| crystal | system | method | shortest bond from adsorbate N to surface W [Å] | shortest hydrogen bond (N-H···O, from the adsorbate's H to the acceptor) [Å] | largest change in N-H bond length on adsorption [Å] |
|---|---|---|---|---|---|
| NH$_{2}$ adsorbate on a bare m-WO$_{3}$(001) slab | coverage 0.92 × 10¹⁴ cm⁻², molecular state | r2SCAN+rVV10 | 2.29 | 2.12 | -0.006 |